Computed values

| Compound | System | Method | Remark | Ga 1s binding energy shift in the initial-state approximation, relative to the Ga mean in the pristine film [eV] | Initial-state gallium 1s core-electron binding energy minus that of the same atom without the defect [eV] |
|---|---|---|---|---|---|
| a-InGaZnO4 at a low density of 5.24 g/cm³ | Ga atom (bonded to 4 O; 3.85 Å from the defect) at an O vacancy holding one H (charge +1; as H on metal; the missing O was bonded to 2 Ga and 2 Zn; nearest metals Ga at 1.8 Å, Ga at 1.9 Å, Zn at 2.6 Å, Zn at 3.3 Å and Zn at 3.6 Å) | r2SCAN | not checked against measurements; a learned potential made the glass; without the cell's charged background, about 0.2 eV higher per unit of positive charge; with the core hole its sign may differ | 0.16 | 0.09 |